Simulation summary

methylated amorphous SiO2 with 2.8 Si-CH3/nm² and 1.4 OH/nm² (model of SiOCH), reaction O-H* + SiH3(NiPr2) → O-SiH2(NiPr2)* + H2 (SiH3(NiPr2) = (diisopropylamino)silane), 1.45 nm² surface unit cell; r2SCAN+rVV10 (remark: one patch of a glass that a learned potential made; the slab may have a lower form); Bader charge of the reacting O atom at the transition state: -1.55 e; Bader charge of the reacting Si atom at the transition state: 2.98 e